DFT results

When an O atom (bonded to 1 In and 2 Zn at 1.91 to 2.06 Å) in amorphous InGaZnO4 of low density (4.75 g/cm³) (defect-free, quenched sample 5) is calculated with r2SCAN with semicore states (remark: such values missed their lab check; a learned potential made the glass), the ¹⁷O quadrupolar coupling constant C_Q is 5.31 MHz.